r²SCAN+rVV10 gives HfI2Br2 [P2/c] an electron effective mass along c of 1.5 mₑ, an electron effective mass perpendicular to the bc plane of 5.5 mₑ and an electron effective mass m_e* along the b direction of 8.4 mₑ.